Calculated properties

r2SCAN with half a core hole predicts that an O atom (neighbours Ga at 1.88 Å (which has 4 O), Ga at 1.92 Å (3 O), Zn at 1.98 Å (4 O), Zn at 2.19 Å (4 O); 2.12 Å from the defect) at an O vacancy (charge 0; the missing O was bonded to 1 In, 1 Ga and 1 Zn; nearest metals Ga at 1.5 Å, Zn at 1.8 Å, In at 1.8 Å, In at 3.4 Å and Zn at 3.4 Å) in melt-quenched amorphous InGaZnO₄ (quench rate 3 K/ps) (remark: such values missed their lab check; a learned potential made the glass) has a shift in the O K-edge absorption threshold with respect to the same atom without the defect of -0.93 eV and an O K-edge absorption centroid shift relative to the same atom without the defect of -0.53 eV.

rev-vdW-DF2//r2SCAN+rVV10 predicts that HCOOH adsorbed on SiOCH, modeled as methylated amorphous SiO₂ with 2.8 Si-CH₃ and 1.4 OH per nm² (1.45 nm² cell) (remark: not checked against measurements; one patch of a glass that a learned potential made; the slab may have a lower form) has a molecular E_ads, negative for exothermic adsorption of -0.73 eV.